Calculated properties

SrGa2 (strontium digallide) in P6/mmm by r2SCAN => density of states at the Fermi level 0.380 states/eV per atom, mean Fermi velocity 6.210 10⁵ m/s